First-principles data

We ran r2SCAN+rVV10 on PhSH adsorbed on amorphous SiO2 with 4.1 F per nm² (non-dissociative adsorption, θ = 0.69 nm⁻²) (remark: not checked against measurements; one small patch, and a learned potential made the glass; the surface is metastable, as it has a lower form) and found that its adsorption energy (negative if bound) is -0.69 eV.